First-principles data

According to DFT-r2SCAN, a Ga DB (N_3 back-bonds) with added O, Si₃N₄ on polar GaN, near-interface (0.6 Å into the GaN from interface 1, the Ga face, (0001), of GaN against Si3N4) (remark: one site in one model; the site was built around H, so may be tight; a lower structure may be missing; the passivant also bonds to other atoms; not checked against measurements) has an energy change upon passivation, with atoms supplied by or released as O₂ molecules and the Fermi energy at the center of the GaN bandgap (negative when exothermic) of -3.27 eV and a passivation reaction energy (negative if exothermic) from H2O, releasing H2 (Fermi level at mid-gap of GaN) of -0.78 eV. At the DFT-r2SCAN level, a Si dangling bond (backed by two N and one O) with added O near the interface of Si4O5N2 on Si(001) (4.1 Å into the amorphous Si4O5N2 from interface 1) (remark: one site in one model; the site was built around H, so may be tight; a lower structure may be missing; the passivant also bonds to other atoms; its rebonding leaves an atom further out short of a bond; not checked against measurements) shows a passivation reaction energy referenced to molecular O₂ (EF at Si mid-gap, negative = exothermic) of -3.81 eV and a ΔEr of passivation by H₂O releasing H₂ (ΔEr < 0 exothermic), EF = midgap of Si of -1.32 eV.